First-principles data

At the r2SCAN meta-GGA level, YNiBi2 in P4/nmm shows a net magnetization of 0.0 μB/atom. At the GGA-PBE level, PtPdNi$_{6}$ in P$\bar{6}$m2 shows a net magnetization of 0.6 μB/atom. According to r2SCAN+rVV10, BiSrO$_{2}$Cl in Cmmm has a net magnetization of 0.0 μB/atom. According to HSE06 hybrid DFT, Na2MnH2O in Cc has a net magnetization of 0.0 μB/atom. According to r2SCAN meta-GGA, Fe$_{4}$LaBa$_{3}$O$_{12}$ in R$\bar{3}$ has a net magnetization of 0.0 μB/atom. According to r2SCAN meta-GGA, TaCoP in Pnma has a net magnetization of 0.2 μB/atom. According to GGA-PBE, In$_{3}$Rh$_{4}$Ce in P4/mmm has a net magnetization of 0.0 μB/atom. At the r2SCAN meta-GGA level, Co5Ga3 in Cmmm shows a net magnetization of 0.8 μB/atom. According to r2SCAN meta-GGA, Ti2MoRu in Fm-3m has a net magnetization of 0.0 μB/atom. According to r2SCAN meta-GGA, La2NiO4 in Cmce has a net magnetization of 0.0 μB/atom. According to optB86b-vdW, PdTe$_{2}$Cl$_{6}$ in P$\bar{1}$ has a net magnetization of 0.0 μB/atom. Experiment gives Ni (Fm-3m) a saturation moment per atom of 0.606 μB (at absolute zero). At the GGA-PBE level, hcp Ni in P63/mmc shows a net magnetization of 0.6 μB/atom.